elementary step HCOOH* → COOH* + H* on F-covered Mo(321) with 10.8 preadsorbed F atoms per nm², 1.11 nm² cell by RPBE//rev-vdW-DF2 (remark: any barrier to entering the layer is left out) => transition-state energy relative to the gas-phase reactant 1.12 eV
HCHO* → HCO* + H* on Ir(111) precovered with 1.9 hfac nm⁻², 1.61 nm² cell, hfac: hexafluoroacetylacetonate by rev-vdW-DF2 (remark: this method missed its lab check on clean surfaces' barriers; any barrier to entering the layer is left out; the saddle is mainly another motion than the bond's breaking) => transition-state energy relative to the gas-phase reactant -0.77 eV